Computed values

| crystal | symmetry | theory | D(EF) [per eV per atom] |
|---|---|---|---|
| monoclinic Rb4Hg2O (rubidium mercury oxide) | C2/m | DFT-r2SCAN | 0.27 |
| rhombohedral Sc4Cu2ZnGa intermetallic | R-3m | DFT-r2SCAN | 0.63 |
| tetragonal Sr2Ni4SnGe3 (strontium nickel tin germanide) | P-4m2 | DFT-r2SCAN | 0.56 |
| tetragonal AcMg6In2 intermetallic | P4/mmm | DFT-r2SCAN | 0.34 |
| orthorhombic Ca3Zn2In9 intermetallic | Immm | DFT-r2SCAN | 0.35 |
| tetragonal PdCuIn4 intermetallic | P4/mmm | DFT-r2SCAN | 0.34 |
| Mo2O3F | Cmcm | r2SCAN+U | 0.084 |
| Sr2NiFeO6 | Fm-3m | r2SCAN+U | 0.35 |
| Y6Al2ON | Fm-3m | DFT-r2SCAN | 0.48 |
| cubic VFe4Rh intermetallic | F-43m | DFT-r2SCAN | 1.16 |
| Sc2CuGe | P21/m | DFT-r2SCAN | 0.60 |
| rhombohedral BiY8Sb3Te4 | R-3m | r2SCAN+rVV10 | 0.38 |